Q: What does r²SCAN give for AlIr<sub>4</sub>Sr<sub>2</sub>Ge<sub>3</sub> (P-4m2)?
A: The ratio of absorption cross-section to particle volume for a small sphere suspended in water at wavelengths of 400 to 700 nm is 19 μm²/μm³ and the ratio of absorption cross-section to particle volume for a small sphere suspended in water at wavelengths of 700 to 1350 nm is 5.8 μm²/μm³.

Task: estimate the r²SCAN result for MoNb<sub>5</sub>Sb<sub>2</sub> (P-4m2).
Answer: bulk elastic modulus 190 GPa

Task: estimate the r²SCAN result for Sn<sub>3</sub>Zn<sub>6</sub>Ba<sub>2</sub> (P-62m).
Answer: intensity reflection coefficient at 450 nm 58 %, intensity reflection coefficient at 550 nm 57 %, intensity reflection coefficient at 633 nm 54 % and intensity reflection coefficient at 650 nm 53 %

Task: estimate the r²SCAN+U result for Zn2CrV3O8 (R-3).
Answer: Cr quadrupolar coupling magnitude 0.342 MHz, highest Cr NQR frequency 0.171 MHz, electric field gradient V<sub>zz</sub> at V -7.53 ×10²¹ V/m², η of the EFG at V 0.35, V quadrupolar coupling magnitude 9.47 MHz and highest V NQR frequency 2.00 MHz

Q: What does r²SCAN give for Au<sub>2</sub>Cu<sub>3</sub>La (P6/mmm)?
A: The real dielectric function ε<sub>1</sub>(633 nm) is -4.7 and the imaginary part of the dielectric function at 633 nm is 9.4.

Q: What does r²SCAN+rVV10 give for Bi<sub>2</sub>AuY (P4/nmm)?
A: The electric field gradient V<sub>zz</sub> at Y is -1.30 ×10²¹ V/m² and the η of the EFG at Y is 0.00.

Q: What does r²SCAN give for MgAl2B28 (Cm)?
A: The B/G is 1.06, the longitudinal speed of sound is 12.8 km s⁻¹, the sound velocity v<sub>T</sub> (shear mode) is 8.25 km s⁻¹, the v<sub>m</sub> is 9.05 km s⁻¹, the θ<sub>Debye</sub> is 1359 K and the lower limit of lattice thermal conductivity is 4.1 W/m-K.

Q: What does r²SCAN give for Ba4Au (Pm-3m) (remark: metallic, and in good metals electrons carry most of the heat)?
A: The B/G is 1.87, the longitudinal speed of sound is 2.40 km s⁻¹, the sound velocity v<sub>T</sub> (shear mode) is 1.34 km s⁻¹, the v<sub>m</sub> is 1.49 km s⁻¹, the θ<sub>Debye</sub> is 116 K and the lower limit of lattice thermal conductivity is 0.19 W/m-K.

Q: What does r²SCAN give for IrRh<sub>3</sub>Na<sub>4</sub>Se<sub>8</sub> (R-3m)?
A: The average QTAIM atomic volume of Na is 9.6 Å^3, the average QTAIM atomic volume of Rh is 15.9 Å^3, the average QTAIM atomic volume of Ir is 17.9 Å^3 and the average QTAIM atomic volume of Se is 27.8 Å^3.

Q: What does r²SCAN+rVV10 give for C<sub>10</sub>H<sub>8</sub>Br<sub>2</sub>CdI<sub>2</sub>N<sub>2</sub> (P2<sub>1</sub>/c)?
A: The energy above the ground-state hull is 305 meV atom⁻¹, the cohesive energy E<sub>c</sub> is 4.57 eV/atom, the density ρ is 3.01 g cm⁻³ and the ΔH<sub>f</sub> (incl. SOC) is -0.065 eV/atom.

Q: What does r²SCAN+rVV10 give for C<sub>14</sub>H<sub>20</sub>Cl<sub>2</sub>N<sub>4</sub>O<sub>4</sub> (P-1)?
A: The elastic tensor component C<sub>11</sub> is 24.6 GPa, the elastic tensor component C<sub>12</sub> is 14.0 GPa, the elastic tensor component C<sub>13</sub> is 7.1 GPa, the elastic tensor component C<sub>22</sub> is 27.2 GPa, the elastic tensor component C<sub>23</sub> is 11.2 GPa and the elastic tensor component C<sub>33</sub> is 15.4 GPa.

Task: estimate the r²SCAN+rVV10 shifted to the HSE06 gap result for Rb2MoS4 (Pnma).
Answer: calculated excess of the optical onset over the energy gap 0.15 eV, absorption threshold for vertical transitions at α = 10 μm⁻¹ 2.69 eV, direct absorption coefficient at 589 nm 0.00 per μm and η<sub>max</sub> of an ideal 0.5 μm thick solar cell (direct transitions only) 13.2 %